{"formula": "Ca4BiAs", "sg": "I4mm", "xc": "r²SCAN", "density [g/cm³]": 4.054, "mean distance to the nearest neighbour [Å]": 3.100, "lattice constant a [Å]": 4.707, "lattice constant c [Å]": 16.42, "mean distance from the Bi site to its 9 nearest neighbours [Å]": 3.343}
{"formula": "wurtzite GaP", "sg": "P63mc", "xc": "PBE", "shear modulus (Hill average) [GPa]": 50.11, "Young's modulus (Hill average) [GPa]": 123.4, "elastic constant C11 [GPa]": 149.6, "elastic constant C12 [GPa]": 46.89, "elastic constant C13 [GPa]": 30.52, "experiment": "GaP (F-43m): shear modulus = 56.5 GPa, Young's modulus = 140 GPa"}